Simulation summary

- Mo4W3 (#12): EAM (force field) bulk modulus 293 GPa
- Co2PtNi2 (R-3m): PET-OMat-S (machine-learned potential) bulk modulus 194 GPa
- SrAuAg (P-6m2): DFT (LDA) bulk modulus 59 GPa
- AlIn6P2As5 (#160): DFT (PBEsol) bulk modulus 60 GPa